Simulation summary

Q: What does r²SCAN+rVV10 give for a-Al<sub>29.7</sub>Mg<sub>11.2</sub>Ca<sub>7.8</sub>O<sub>27.2</sub>N<sub>24.1</sub> (remark: a learned potential made the glass)?
A: The density is 2.98 g/cm³.

Q: What does r²SCAN+rVV10 give for a-Si<sub>23.5</sub>Mg<sub>10.1</sub>Al<sub>3.7</sub>O<sub>62.7</sub> (remark: a learned potential made the glass)?
A: The density is 2.571 g/cm³, the Young's modulus is 83.137 GPa, the mean coordination of the cations is 4.209, the mean bond length is 1.757 Å and the formation energy is -2.988 eV/atom.

Q: What does r²SCAN+rVV10 give for a-Hf<sub>32</sub>Mg<sub>2</sub>O<sub>66</sub> (remark: a learned potential made the glass)?
A: The density is 9.277 g/cm³, the Young's modulus is 153.988 GPa, the mean coordination of the cations is 6.333, the mean bond length is 2.100 Å and the formation energy is -3.699 eV/atom.

Task: estimate the r²SCAN+rVV10 result for a-Sn<sub>23.8</sub>Zn<sub>4.9</sub>Hf<sub>4.2</sub>Ge<sub>2.1</sub>O<sub>65</sub> (remark: a learned potential made the glass).
Answer: density 6.72 g/cm³

Task: estimate the r²SCAN+rVV10 result for amorphous Si67P23Al10 oxide (remark: a learned potential made the glass; the cells have voids).
Answer: density 2.32 g/cm³

Task: estimate the r²SCAN+rVV10 result for amorphous Sn53Zn22Si15In10 oxide (remark: a learned potential made the glass).
Answer: density 5.84 g/cm³

Task: estimate the r²SCAN+rVV10 result for a-Hf<sub>27.3</sub>Nb<sub>5.2</sub>O<sub>67.5</sub> (remark: a learned potential made the glass).
Answer: density 8.62 g/cm³

Task: estimate the DFT-r2SCAN result for amorphous cobalt-hafnium-iron alloy (70 at.% Co, 18 at.% Hf and 12 at.% Fe) (remark: a learned potential made the glass).
Answer: density 10.4 g/cm³

Q: What does a learned potential give for amorphous Si68Al21Ta11 oxide?
A: The density is 2.816 g/cm³, the number density is 65.931 atoms/nm³ and the mean coordination of the cations is 4.122.

Task: estimate the a learned potential result for a-Si<sub>22.6</sub>Ta<sub>8.1</sub>Al<sub>1.6</sub>O<sub>67.7</sub>.
Answer: density 3.373 g/cm³, number density 63.039 atoms/nm³ and mean coordination of the cations 4.268

Q: What does r²SCAN+rVV10 give for a-Al<sub>21.1</sub>B<sub>10.2</sub>Si<sub>7.8</sub>O<sub>57.9</sub>N<sub>3</sub> (remark: a learned potential made the glass)?
A: The density is 2.650 g/cm³, the Young's modulus is 97.911 GPa, the mean coordination of the cations is 3.996, the mean bond length is 1.687 Å and the formation energy is -2.857 eV/atom.

Q: What does DFT-r2SCAN give for amorphous zirconium-silicon alloy (68 at.% Zr and 32 at.% Si) (remark: a learned potential made the glass)?
A: The density is 5.85 g/cm³.